At the r²SCAN with HSE06 band edges level, a Tb atom occupying an Ag lattice site in AgMgVO4 (Pnma) (remark: further charges may be stable) shows a free-to-bound emission linewidth at 300 K (hole capture in charge state +1) of 0.63 eV.